Crystal & System & Theory & Remark & Log10 of the rate constant of crossing the barrier in s⁻¹ (100 °C) & Log10 of the rate constant of crossing the barrier in s⁻¹ (200 °C) & Log10 of the rate constant of crossing the barrier in s⁻¹ (300 °C) & Log10 of the rate constant of crossing the barrier in s⁻¹ (400 °C) \\
\hline
a-SiO$_2$ slab with a surface OH concentration of 4.1 per nm² & reaction O-H* + O-P(NMe2)2* → (O)2P(NMe2)* + HNMe2 (later ligand exchange; following O-H* + P(NMe2)3 → O-P(NMe2)2* + HNMe2; the grafted P is bonded to one O of the surface), 1.45 nm² supercell & transition-state theory on r2SCAN+rVV10 & this method missed its lab check on barriers; a lower path may exist; one patch of a glass that a learned potential made & -2.6 & 0.9 & 3.2 & 4.8 \\